First-principles data

When ordered Na0.5Li0.5YbF4 (No. 63) is calculated with HSE06, the calculated bandgap is 6.65 eV.
When Pu2RbCl7 (No. 65) is calculated with r2SCAN+rVV10, the calculated bandgap is 0.94 eV.
We ran r2SCAN on ZrInMnSe3 (No. 63) and found that its calculated bandgap is 0.00 eV.
When Sr2H2IBr (No. 99) is calculated with HSE06, the calculated bandgap is 4.45 eV.
When Nb2S (No. 12) is calculated with HSE06, the calculated bandgap is 0.00 eV.
When SrZr4Te8 (C2/m) is calculated with HSE06, the calculated bandgap is 0.00 eV.
When UOBr3 (No. 136) is calculated with HSE06, the calculated bandgap is 2.56 eV.
We ran HSE06 on PuNaK2Cl6 (No. 14) and found that its calculated bandgap is 3.76 eV.
We ran HSE06 on C10H10F6N2Ti (No. 72) and found that its calculated bandgap is 4.53 eV.
When WRb2Cl6 (No. 12) is calculated with HSE06, the calculated bandgap is 1.34 eV.
We ran r2SCAN on InCu2Pd8 (No. 12) and found that its calculated bandgap is 0.00 eV.
We ran r2SCAN on MgLaNaH6 (No. 143) and found that its calculated bandgap is 3.42 eV.